Simulation summary

We ran DFT (r2SCAN) on rhombohedral HfGdN2 in R-3m and found that its average volume per atom is 13.2 A^3/atom. We ran HSEsol on orthorhombic Zn16Cd16Se31S in Imm2 and found that its calculated VBM–CBM gap is 1.77 eV. When monoclinic Au3Sr2Si in Cm is calculated with DFT (r2SCAN), the formation energy from the elements is -0.72 eV per atom. When tetragonal Hf3Ge2(211) surface in P4/mbm is calculated with DFT (r2SCAN), the r²SCAN ΔE_ads(H) is -1.33 eV. We ran DFT (r2SCAN) on orthorhombic IrNbGe in Pnma and found that its magnetic moment is 0.00 Bohr magnetons per atom. When cubic RuW31 in Fm-3m is calculated with DFT (r2SCAN), the largest site-resolved magnetic moment is 0.42 μ_B, the Js is 0.02 T, the absolute value of the spin polarization at EF is 10 % and the lowest energy among non-FM spin configurations, referenced to FM is 7 meV per magnetic atom. We ran DFT (r2SCAN) on tetragonal ordered Sc3.5In1.5N in I4/mmm and found that its average volume per atom is 19.4 A^3/atom. We ran r²SCAN+rVV10 on MgHg3Te4 in P-43m and found that its formation energy from the elements is -0.37 eV per atom. When monoclinic Mo7SiS16 in Cm is calculated with r²SCAN+D4, the average volume per atom is 18.1 A^3/atom. When wolframite indium tantalate is calculated with DFT (r2SCAN), the self-trapped electron level depth is 0.68 eV and the energy gain on self-trapping of an excess electron is 0.04 eV. When monoclinic Ga3ZnCa2(001) surface in Cm is calculated with DFT (r2SCAN), the non-dissociative N2 adsorption energy with the r2SCAN functional is -0.28 eV. We ran DFT (r2SCAN) on tetragonal SnAg4Se5(312) surface in I4/m and found that its non-dissociative H2 adsorption energy with the r2SCAN functional is -0.13 eV. When tetragonal Pt2NiCo in P4/mmm is calculated with DFT (r2SCAN), the formation energy from the elements is -0.13 eV per atom. We ran DFT (r2SCAN) on orthorhombic NbHfGe(001) surface in Pnma and found that its E_surf is 2.27 J m-2. When tetragonal VTa4Ge3(110) surface in I4/mcm is calculated with DFT (r2SCAN), the E_surf is 2.21 J m-2. We ran the study of a defect (r²SCAN, against HSE06's band edges) on an Y interstitial in cubic Y2CaO4 in Fd-3m and found that its defect formation enthalpy at mid-gap EF under the growth conditions most favourable to the defect is -2.48 eV and its interstitial formation energy at mid-gap (elemental reference) is -2.50 eV. When monoclinic Zn7Hg8YO16 in C2/m is calculated with r²SCANh, the average volume per atom is 13.8 A^3/atom. We ran rev-vdW-DF2 on triclinic Sb7AsF40 in P-1 and found that its magnetic moment is 0.00 Bohr magnetons per atom. When orthorhombic Nb2SmN4(111) surface in Cmcm is calculated with DFT (r2SCAN), the work function is 3.58 eV. We ran DFT (r2SCAN) on orthorhombic OsCo3O8 in Immm (remark: the magnetic order is undecided) and found that its magnetic moment is 0.08 Bohr magnetons per atom. We ran DFT (r2SCAN) on tetragonal Mo2Pr3N6 in I4/mmm and found that its formation energy from the elements is -1.17 eV per atom. When orthorhombic IrNi2Nb in Pmmn is calculated with DFT (r2SCAN), the magnetic moment is 0.00 Bohr magnetons per atom. We ran DFT (r2SCAN) on tetragonal Ga3Ta5(310) surface in I4/mcm and found that its work function is 4.19 eV. When monoclinic Na5H13C4P2O16 in C2/c is calculated with hybrid DFT (HSE06), the calculated smallest direct gap is 7.01 eV. When orthorhombic In11Ni6Nd5(331) surface in Cmmm (no spin) is calculated with DFT (r2SCAN), the E_surf is 0.99 J m-2. We ran DFT (r2SCAN) on hexagonal BaGe3 in P6_3/mmc and found that its formation energy from the elements is -0.39 eV per atom. We ran DFT (r2SCAN) on interstitial C in Zr3C2N in P-3m1 and found that its E_bind (single C interstitial) is -4.11 eV, its excess volume of the cell with one added C atom over the pristine cell is 11.8 Å^3 and its net cell magnetic moment change ΔM for one added C atom is 0.00 μ_B. When Al on In's site in wurtzite InSb in P63mc is calculated with the study of a defect (r²SCAN+rVV10, against HSE06's band edges), the defect formation enthalpy at mid-gap EF under the growth conditions most favourable to the defect is 0.14 eV. When monoclinic ZnHg2Te3 in Cc is calculated with the study of doping limits (r²SCAN+rVV10, against HSE06's band edges), the n-type pinning energy below the CBM is -0.20 eV and the p-type pinning level E_pin − E_VBM is -0.47 eV. When tetragonal AlCs2HF4 in P4/mmm is calculated with DFT (r2SCAN), the mass density is 3.71 g/cm^3, the decomposition energy (negative if stable) is 34 meV atom⁻¹ and the cohesive energy of the solid is 4.20 eV per atom. When trigonal ordered Mg0.5Zn0.5Se0.5S0.5(11-20) surface in P3m1 is calculated with DFT (r2SCAN), the E_surf is 0.51 J m-2. We ran r²SCAN, from the Fermi surface on rhombohedral Ir3NiNp2 in R-3m and found that its mean plasma frequency is 3.62 eV.